Crystal  Symmetry  System  Theory  Remark  Result
O₃SiV(1 1 0) surface  No. 15  -  r2SCAN+U  -  γ_surf 1.33 J/m²
PtSb₂Si  No. 29  -  r2SCAN+rVV10  -  calculated density 8.84 g/cm3; energy relative to competing phases 25 meV per atom; cohesive energy (E_coh) 4.51 eV atom⁻¹; Fermi-level density of states 0.03 per eV per atom
RhSc₂  No. 140  -  DFT (r2SCAN)  -  V/N 20.0 Å^3/atom
Ga₂N₄W  No. 31  -  DFT (r2SCAN)  -  E_f -0.30 eV atom⁻¹
AlGe₃N₅  No. 4  -  DFT (r2SCAN)  -  E_f -0.45 eV atom⁻¹
Cr₂MgTe₅Zr  No. 186  -  r2SCAN+rVV10  -  E_f -0.67 eV atom⁻¹
Ti6N5  C2/m  -  DFT (r2SCAN)  -  calculated density 5.23 g/cm3; energy relative to competing phases -31 meV per atom; cohesive energy (E_coh) 6.59 eV atom⁻¹; Fermi-level density of states 0.45 per eV per atom
Cu₂V₃W₅  No. 123  -  DFT (r2SCAN)  -  V/N 14.3 Å^3/atom
BNiSb₂  No. 2  -  r2SCAN+rVV10  -  calculated density 7.00 g/cm3; energy relative to competing phases 87 meV per atom; cohesive energy (E_coh) 4.27 eV atom⁻¹; Fermi-level density of states 0.23 per eV per atom
Cu₂F₆Fe  No. 4  -  r2SCAN+U  -  E_f -2.08 eV atom⁻¹
MgPt  P213  (201) surface  DFT (r2SCAN)  -  work function φ 4.11 eV
In₂NbRuSn₃  No. 132  -  DFT (r2SCAN)  the magnetic order is undecided  largest atomic magnetic moment 0.18 Bohr magnetons; spontaneous magnetization 0.03 T; magnitude of the spin polarization at the Fermi level 3 %; energetic preference for ferromagnetism over the lowest-lying alternative ordering 1 meV per magnetic atom